V_Si near the interface of Si0.75Ge0.25 grown pseudomorphically on Si(001), 0.7 Å into Si from interface 1, 4-fold Si-coordinated site / TASK (remark: one site in one model; one charge is only metastable; a nearby site is lower; a lower state of another sort isn't counted; the same calculation in HSE06 missed its lab check) / +2/+1 CTL relative to the Si0.75Ge0.25 VBM -0.33 eV / +1/0 CTL relative to the Si0.75Ge0.25 VBM -0.26 eV
one Kr atom on free-standing monolayer h-BN with a ten-atom hole (two fused rings) whose 8 rim atoms each carry one H, the relaxed defect's two sides differ, and one is called the upper, in its physisorption well on the upper side / HSE06-D3(BJ) on r²SCAN+rVV10 geometries / calculated band gap at Γ for a periodic sheet of 94 atoms 5.63 eV
Ta2Si (space group I4/mcm), complex of one Ta atom on an Si site and one Si vacancy / DFT-PBEsol (remark: not checked against measurements) / pair binding energy (Si vacancy and Ta on Si's site, > 0 is attractive) 0.89 eV
polar orthorhombic (Pca21) Hf0.5Zr0.5O2 with Mg on 3.12% of the cation sites and compensating vacancies on 1.56% of the O sites, (001) film at -1% biaxial strain, one quasi-random Zr16Hf15MgO63 cell / r²SCAN+rVV10 / mean Mg charge state from Bader partitioning, positive for electron loss 1.77 e / mean Hf charge state from Bader partitioning, positive for electron loss 2.72 e / mean Zr charge state from Bader partitioning, positive for electron loss 2.69 e / mean O charge state from Bader partitioning, positive for electron loss -1.36 e